DFT results

r²SCAN+rVV10 run on α-cristobalite SiO2(101) surface with 4.9 single silanols/nm², etch step (*O)3SiBr + H2O(g) → (*O)3Si(OH) + HBr(g) (H2O replacing Br), simulation cell of 1.63 nm² finished: Si-O distance at the transition state (a bond that the reaction forms) = 1.97 Å, Br-H distance at the transition state (a bond that the reaction forms) = 2.51 Å, scissile O–H bond length in the transition structure = 0.97 Å, scissile Si–Br bond length in the transition structure = 2.35 Å
r²SCAN+rVV10 run on H-capped silicon (100)-(2×1) surface, one H on each atom of the dimers, reaction Si-H* + Si(nPr)(OMe)3 → Si-OMe* + SiH(nPr)(OMe)2 (Si(nPr)(OMe)3 = trimethoxy(propyl)silane), A = 1.18 nm² per cell finished: d_TS(Si–O) of the bond formed in the reaction = 1.84 Å, d_TS(Si–H) of the bond formed in the reaction = 1.78 Å, d_TS(Si–H) of the bond cleaved in the reaction = 1.68 Å, d_TS(Si–O) of the bond cleaved in the reaction = 1.81 Å, lower bound on the magnitude of the imaginary vibrational frequency at the transition state = 31 cm^-1, zero-point energy of the transition state less that of the separated reactants = 0.06 eV